GaSb grown at 700 °C with anion share 0.65, incorporating 43% GaAs and 10^19.89 beryllium atoms per cm³ / r²SCAN / log10 of the hole concentration in cm⁻³ 19.89 / log10(compensating charge concentration [cm^-3]) 14.05 / log10 of the solubility limit in cm⁻³ 20.52 / μ − μ_sat -0.348 eV
rhombohedral CsTh4As5 (R-3m) / PBE / ρ_calc 7.78 g/cm^3 / decomposition energy (negative if stable) 17 meV atom⁻¹ / cohesive energy 5.27 eV per atom / N(EF) 0.37 per eV per atom